Compound	Space group	Theory	Remark	Energy of formation [eV/atom]
MgHfF6	Fm-3m	DFT-LDA	doubtful: it includes the strain energy of another functional's geometry	-3.97
Ba2CdTeO6	Fm-3m	r2SCAN meta-GGA	-	-2.22
orthorhombic Ti2InB2 (titanium indium boride)	Cmmm, No. 65	AM05	-	-0.70
trigonal Mo2SSeTe2	P3m1, No. 156	rVV10	-	-0.43
CsRb2KH4	Cmmm	HSE06 hybrid DFT	-	-0.18
trigonal TiPtS2Se2	P-3m1, No. 164	r²SCAN+SOC	doubtful: it includes the strain energy of another functional's geometry	-0.95
trigonal CsPdO6Br	P312, No. 149	HSE06 hybrid DFT	-	-0.15
trigonal HgAlSeI	P3m1, No. 156	r2SCAN meta-GGA	-	-0.67
Ca3YPt4Cd2	C2	PET-OMAD-S (machine-learned potential)	-	-0.83
HfZr3Ge4Sb4	I4mm	r²SCAN+SOC	-	-0.62
Ba2LaTaO6	R-3	vdW-DF2	-	-3.52
monoclinic RbSnInBr2Cl4	C2, No. 5	PET-MAD-S 1.6 (machine-learned potential)	doubtful: it relaxed to a cell whose proportions differ from the given one's by over 8%	-1.45
orthorhombic MoWO5 (molybdenum tungsten oxide)	Amm2, No. 38	rMS-RPBEl	-	-1.75
orthorhombic HgCd3Se2Te2	Cmm2, No. 35	PBEsol+D3	-	-0.28
tetragonal BaNiRhP2 (barium nickel rhodium phosphide)	I-4m2, No. 119	DFT (PBEsol)	-	-0.90
tetragonal Ti-Ru-Al compound Ti3RuAl2	P4/mmm, No. 123	DFT (PBEsol)	-	-0.44